DFT results

With PBEsol, we obtain for cubic AuGaAl (space group F-43m) ((001) in-plane biaxial strain of +3%) a density of states within about 0.2 eV of the Fermi energy of 0.302 states/eV per atom, a mean Fermi speed of 10.65 10⁵ m/s, an elastic strain energy of 9.730 meV/atom and a direction-averaged in-plane stress σ_ip (positive for tension) of 2.993 GPa. With PBE, we obtain for L11 NiCu (space group R-3m) (P = 3 GPa) a lowest q = 0 optical phonon frequency ν_opt (minus sign if imaginary) of 126.9 cm⁻¹. With PBE, we obtain for TaNbRu5Co (space group Immm) (+3% uniaxial strain along [100]) a longest center-to-vertex distance in the Ta coordination polyhedron of 2.812 Å and a strain averaged over the two transverse directions of -0.845 %. With LDA, we obtain for monoclinic Ag3In3Bi2 (space group Pm) (P = 1.5 GPa) a density of states within about 0.2 eV of the Fermi energy of 0.399 states/eV per atom.